Simulation summary

| Compound | Space group | Functional | Result |
|---|---|---|---|
| La16Bi16O47S | P1, #1 | B3LYP | computed band gap with spin-orbit coupling 4.27 eV; density 6.46 g/cm³ |
| BiGa31O48 | P1, #1 | r2SCANh | computed band gap with spin-orbit coupling 2.66 eV; density 6.88 g/cm³; energy above competing phases 107 meV/atom |
| K16GeSi7Se8S16 | Cm | DFT-HSE06 | computed band gap with spin-orbit coupling 3.32 eV |
| HfCd8Sn3Ge4P16 | I-4, #82 | r2SCANh | computed band gap with spin-orbit coupling 1.78 eV; density 4.83 g/cm³; energy above competing phases 44 meV/atom |